First-principles data

Compound; Case; Functional; HCl restoring force (t = 28.3 fs) [eV/Å]; HCl restoring force (t = 56.8 fs) [eV/Å]; HCl restoring force (t = 89.8 fs) [eV/Å]; HCl restoring force (t = 128.8 fs) [eV/Å]; HCl restoring force (t = 170.8 fs) [eV/Å]; HCl restoring force (t = 220.3 fs) [eV/Å]
(101) surface of α-cristobalite SiO2 bearing 4.9 single silanols per nm², with 4.9 HCl per nm² added; recoil ejection of HCl from the surface, kick along the outward normal to the group HCl as a whole, which has no covalent bonds to the surface and whose H lies 0.34 Å below the highest atom, 1.63 nm² cell at 0 K, one trajectory after a recoil of 0.6858 eV; r²SCAN molecular dynamics; 0.24; 0.25; 0.20; 0.16; 0.12; 0.10